Ag2InGaTe4 [I-4], (110) surface by RPBE (remark: relaxed again to a volume 13% larger than its try's) -> E_ad of H using RPBE 0.21 eV
orthorhombic YCrO3, (121) surface by r²SCAN (remark: about 0.3 eV less on a face of like energy) -> electron affinity (semilocal DFT) 2.92 eV, IE (semilocal DFT) 5.45 eV
cubic TbB12 [Fm-3m, No. 225] by r²SCAN -> bulk modulus K 225 GPa
triclinic In8Mo12O47 [P1, No. 1] by r²SCAN -> computed min. direct gap 2.60 eV